{"formula": "aluminum-doped zinc blende Ga0.75Sc0.25N, 50 at.% on the cation sublattice", "case": "cell and ions relaxed to zero stress, single Al24Sc12Ga12N48 SQS cell", "xc": "HSE06 on r2SCAN+rVV10 geometries", "remark": "not checked against measurements", "energy relative to the wurtzite phase [meV per formula unit]": 80.5}
{"formula": "Y-substituted AlN in the rocksalt structure (Y cation-site fraction 4.17%)", "case": "cell and ions relaxed to zero stress, single Al46Y2N48 SQS cell", "xc": "r2SCAN meta-GGA", "remark": "the same calculation in r2SCAN+rVV10 missed its lab check", "energy relative to the wurtzite phase [meV per formula unit]": 372.6}
{"formula": "rock salt AlN with Yb on 8.33% of the cation sites", "case": "stress-free, one quasi-random Al44Yb4N48 cell", "xc": "HSE06 on r2SCAN+rVV10 geometries", "remark": "the same calculation in r2SCAN+rVV10 missed its lab check", "energy relative to the wurtzite phase [meV per formula unit]": 313.1}
{"formula": "zinc blende AlN with B on 8.33% of the cation sites", "case": "stress-free, one quasi-random Al44B4N48 cell", "xc": "r2SCAN meta-GGA", "remark": "not checked against measurements", "energy relative to the wurtzite phase [meV per formula unit]": 45.6}
{"formula": "Al0.67Sc0.33N:Mg (layered hexagonal, planarity enforced, Mg = 6.25% of cations, compensating V_N = 2.08% of N sites)", "case": "cell and ions relaxed to zero stress, single Al29Sc16Mg3N47 SQS cell", "xc": "DFT (PBEsol)", "remark": "not checked against measurements", "energy relative to the wurtzite phase [meV per formula unit]": 28.9}
{"formula": "AlN:Mg,Si (8.33 and 8.33 cat%, respectively), layered hexagonal structure with the layers fixed flat", "case": "cell and ions relaxed to zero stress, single Al40Mg4Si4N48 SQS cell", "xc": "r2SCAN meta-GGA", "remark": "not checked against measurements", "energy relative to the wurtzite phase [meV per formula unit]": 222.0}
{"formula": "AlN:Zn (layered hexagonal, planarity enforced, Zn = 6.25% of cations, compensating V_N = 2.08% of N sites)", "case": "cell and ions relaxed to zero stress, single Al45Zn3N47 SQS cell", "xc": "r2SCAN meta-GGA", "remark": "not checked against measurements", "energy relative to the wurtzite phase [meV per formula unit]": 197.1}
{"formula": "In-substituted AlN in the rocksalt structure (In cation-site fraction 16.7%)", "case": "cell and ions relaxed to zero stress, single Al40In8N48 SQS cell", "xc": "HSE06 on r2SCAN+rVV10 geometries", "remark": "the same calculation in r2SCAN+rVV10 missed its lab check", "energy relative to the wurtzite phase [meV per formula unit]": 460.1}